Calculated properties

At the r2SCAN+rVV10 level, AlF3(0001)/BaAgSb(0001) shows an ideal work of separation of 1.10 J m⁻², a smallest cross-interface atomic separation of 2.47 Å and an interface dipole Δ of 4.57 eV.

According to r2SCAN+rVV10, YPt3(100)/MgB4(101) (remark: this method failed a lab check: work of separation) has an ideal work of separation of 3.31 J m⁻².

At the r2SCAN+rVV10 level, La2Hf2O7(110)/LiO(11-20) shows an ideal work of separation of 0.91 J m⁻², a smallest cross-interface atomic separation of 1.85 Å and an interface dipole Δ of -0.32 eV.

At the r2SCAN+rVV10 level, Dy(0001)/In4Sn3O12(01-1) (remark: this method failed a lab check: work of separation) shows an ideal work of separation of 3.94 J m⁻².

At the r2SCAN+rVV10 level, PtF4(100)/LaFeO3(110) shows an ideal work of separation of 2.29 J m⁻², a smallest cross-interface atomic separation of 1.93 Å and an interface dipole Δ of 5.21 eV.

At the r2SCAN+rVV10 level, Ba2ZnBi2(110)/PdSe(110) shows an ideal work of separation of 1.33 J m⁻², a smallest cross-interface atomic separation of 2.45 Å and an interface dipole Δ of -2.68 eV.

At the r2SCAN+rVV10 level, BiFeO3(11-20)/Mg2GeO4(110) shows an ideal work of separation of 3.04 J m⁻², a smallest cross-interface atomic separation of 1.77 Å and an interface dipole Δ of -0.38 eV.

According to r2SCAN+rVV10, NbB2(10-11)/SrNb4O6(001) has an ideal work of separation of 1.54 J m⁻², a smallest cross-interface atomic separation of 2.41 Å and a contact potential difference Φ(film) − Φ(substrate) of 3.08 eV.

According to r2SCAN+rVV10, WC(10-10)/ZrSiSe(001) has an ideal work of separation of 0.54 J m⁻², a smallest cross-interface atomic separation of 2.08 Å and a contact potential difference Φ(film) − Φ(substrate) of 0.57 eV.

According to r2SCAN+rVV10, the CuZn(110)–TiSi-terminated Mn5Si3-type Ti5Si3(10−11) interface has an ideal work of separation of 3.13 J m⁻², a work of adhesion Wad (at most 2γ_metal) of 3.13 J m⁻², a Young's contact angle of 20 ° and a metal–substrate distance of 1.13 Å.

At the r2SCAN+rVV10 level, Cu2HgSiSe4(110)/TbAsO4(110) shows an ideal work of separation of 0.45 J m⁻², a smallest cross-interface atomic separation of 2.12 Å and an interface dipole Δ of -0.46 eV.

According to r2SCAN+rVV10, Tl(0001) on AlF3(11−20) (rhombohedral trifluoride structure) (remark: this method failed a lab check: a work of adhesion's change between two substrates) has an ideal work of separation of 0.21 J m⁻², a work of adhesion Wad (at most 2γ_metal) of 0.21 J m⁻² and a Young's contact angle of 123 °.

At the r2SCAN+rVV10 level, MoSe2(0001)/MgF2(101) shows an ideal work of separation of 0.28 J m⁻², a smallest cross-interface atomic separation of 3.10 Å and an interface dipole Δ of -0.02 eV.

According to r2SCAN+rVV10, tetragonal PbTiO3(210)/SrAgP(10-10) has an ideal work of separation of 0.94 J m⁻², a smallest cross-interface atomic separation of 2.36 Å and an interface dipole Δ of -0.03 eV.

According to r2SCAN+rVV10, BaSb2O6(10-12)/triclinic HfZrO4(001) [baddeleyite (001)] has an ideal work of separation of 1.61 J m⁻², a smallest cross-interface atomic separation of 1.99 Å and an interface dipole Δ of 1.21 eV.

According to r2SCAN+rVV10, TiTc(110)/MgPSe3(0001) (remark: this method failed a lab check: work of separation) has an ideal work of separation of 2.77 J m⁻².